Formula, Space group, System, Functional, Remark, Result, measured
Zr2Lu2O7(010) surface, "C2/m, No. 12", film 9.2 angstroms in thickness, HISS, -, theoretical smallest direct gap 5.805 eV, -
SrGeH6, "R-3m, No. 166", -, hybrid DFT (HSE06), -, volume 10.3 Å³/atom, -
CuMgO2, "Cmme, No. 67", "neutral oxygen monovacancy (6-fold site), supercell size: 32 atoms", DFT (r2SCAN), -, density of states within about 0.4 eV of the Fermi level 0.263 states/eV per atom, -
VLi2GeO5, "P4/nmm, No. 129", -, DFT (PBEsol), -, largest spin moment on one atom 0.734 μB, -
Sr3As2, "Immm, No. 71", -, hybrid DFT (HSE06), -, formation energy -1.17 eV/atom, "Sr3As2 (phase not stated): formation enthalpy -147.3 kcal/mol, or -1.278 eV/atom (298 K)"
Co4Rh(0001) surface, "R-3m, No. 166", film 10.1 angstroms in thickness, DFT (r2SCAN), doubtful: it includes the strain energy of another functional's geometry, surface energy 2.25 J/m2, -
ZrP2O6F2, "P-3m1, No. 164", "2D form, 2L", HSE06+D3, -, electron affinity 3.10 eV, -
Cu4Sr2GeAs3, "C222, No. 21", "hafnium at the strontium position, 1 of 6 replaced", GAM, doubtful: it includes the strain energy of another functional's geometry, substitution energy 1.55 eV, -
Cs2LuAgCl6, Fm-3m, "neutral Cs vacancy, 40-atom cell", optB88-vdW, -, net spin moment of the cell 0.934 μB; largest spin moment on one atom 0.095 μB, -
Zn2CdO3, "Cc, No. 9", -, DFT (PBEsol), -, volume 13.0 Å³/atom, -
cubic Mg2Ge, -, "cobalt at the magnesium position, 1 of 32 replaced", N12, "doubtful: the moment doesn't fit the electron count, so bands are partly filled on this k-mesh", net spin moment of the cell 1.889 μB; largest spin moment on one atom 1.657 μB, -
In3GaAl2As2P4, Cm, -, DFT (r2SCAN), -, volume 23.7 Å³/atom, -
CuMn2Ge, "P4/mmm, No. 123", "neutral copper monovacancy, 32-atom supercell, referenced to the pure elements", r2SCAN+rVV10, -, formation energy 0.95 eV, -
La2CaSi2, "P4/mbm, No. 127", "germanium at the silicon position, 1 of 12 replaced", hybrid DFT (HSE06), -, density of states within about 0.4 eV of the Fermi level 0.331 states/eV per atom, -
In3Cu8Ag, "P3m1, No. 156", -, BEEF-vdW, -, density of states within about 0.4 eV of the Fermi level 0.308 states/eV per atom, -
CoFeLaB2, "I-4m2, No. 119", "neutral lanthanum monovacancy, supercell size: 25 atoms", AM05, -, density of states within about 0.4 eV of the Fermi level 0.634 states/eV per atom, -